SOGGA run on Hf2TiTe6 (C2/m) finished: density of states within about 0.2 eV of the Fermi energy = 0.351 states/eV per atom
N12-SX run on ZrHfSi (I4/mmm) finished: density of states within about 0.2 eV of the Fermi energy = 0.536 states/eV per atom